Crystal, Space group, Case, Method, Remark, Result, experimental value
Sn₅Si₂C, P3m1, at 8 GPa, r2SCAN, -, volume 24 Å³/atom, -
BaO, F-43m, -, HSE06, -, calculated band gap 3.6 eV, "BaO (phase not stated): band gap 3.98 eV (2 K, direct, at X)"
SiGeS₂Se₂, P-3m1, -, r2SCAN+rVV10, -, bulk modulus 41 GPa, -
TlAsTe2, R3m, -, PET-OMAD-S (machine-learned potential), -, lowest optical phonon at the zone centre (negative if imaginary) 48.66 cm⁻¹; mean lattice thermal conductivity at 300 K 0.759 W/(m K); lattice thermal conductivity across the c axis at 300 K 0.764 W/(m K); lattice thermal conductivity along the c axis at 300 K 0.749 W/(m K); mean lattice thermal conductivity at 300 K with a single isotope of each element 0.759 W/(m K), -
AlB2-type WB2, P6/mmm, -, PBEsol, -, density 13.07 g/cm³; mean distance to the nearest neighbour 1.960 Å; lattice constant a 3.008 Å; lattice constant c 3.332 Å; mean distance from the W site to its 12 nearest neighbours 2.406 Å, "a = 3.02, c = 3.05 Å (AlB2 type); WB2 (hexagonal): density 12.75 g/cm³"
YAuCuIn, Imm2, -, r2SCAN+D3(BJ)-ATM+SOC, -, density of states within about 0.4 eV of the Fermi level 0.349 states/eV per atom, -
ZnHgTi₂O₆, R3, -1.2% strain applied along the [0001] axis, r2SCAN, -, mean transverse strain 0.254 %, -
BaPb₃Ga₄O₁₀, P1, -, r2SCAN, without LO-TO splitting, highest zone-center phonon 817 cm-1, -